DFT results

According to PBEsol on HSE06 geometries, a N-for-O substitution next to a Mg-for-Zr substitution (NO–MgZr) in monoclinic ZrO2 (space group P2_1/c) (charge 0, spin 1/2, on the O site with 3 Zr at a mean 2.09 Å, about C1 symmetry, nucleus: Zr with 7 O at 2.06 to 2.28 Å, 3.02 Å from the atom with the most spin) (remark: the isotropic part is numerically unsure by about 3 MHz; the isotropic part lacks core polarization) has an isotropic ⁹¹Zr hyperfine coupling a of -15.1 MHz.
At the HSE level, N on O's site next to N on O's site in HfZrO4 (space group Pc) (polar orthorhombic phase, Hf and Zr in alternate (001) planes, charge +3, spin 1/2, on the O site with 2 Hf and 1 Zr at a mean 2.11 Å and the O site with 2 Hf and 2 Zr at a mean 2.19 Å, about C1 symmetry, nucleus: Zr with 5 O at 1.97 to 2.20 Å and 2 N at 2.26 to 2.42 Å, 2.42 Å from the atom with the most spin) (remark: the isotropic part is numerically unsure by about 3 MHz; the isotropic part lacks core polarization) shows an isotropic ⁹¹Zr hyperfine coupling a of 18.7 MHz.